Simulation summary

At the r2SCAN+D3(BJ) level, C6Cl4S4 (P21/c) (+2.4% uniaxial strain along [001]) shows a hole effective mass (harmonic mean over directions) of 2.778 m_e, a strain energy per atom of 0.014 meV atom⁻¹ and an axial stress under uniaxial loading (tensile positive) of 0.052 GPa.